{"compound": "La2PdNiCu", "space_group": "P21/m", "system": "(001) surface, 14.0 Å film", "method": "HSEsol", "density of states within about 0.2 eV of the Fermi level [states/eV per atom]": 0.489}
{"compound": "ordered Hg0.4Zn0.6Se", "space_group": "Imm2, orthorhombic", "system": "(100) surface plane, film 6.2 angstroms in thickness", "method": "HSE06", "surface energy [J/m2]": 0.29}
{"compound": "Cu3Ti-type Cu3Sn", "system": "(001) surface plane, film 14.3 angstroms in thickness", "method": "HSE06", "work function [eV]": 4.55}
{"compound": "VSn2Se6", "space_group": "R-3", "method": "PET-MAD-S 1.6 (machine-learned potential)", "remark": "doubtful: it includes the strain energy of another functional's geometry", "energy of formation [eV/atom]": -0.48}